r²SCAN run on Al2VTi(110) surface (#123), t_film = 3.8 Å finished: electronic DOS in a window of about ±0.2 eV centered on the Fermi energy = 0.475 states/eV per atom, spin polarization near E_F = -10.34 %, highest spin moment of any atom = 0.836 Bohr magnetons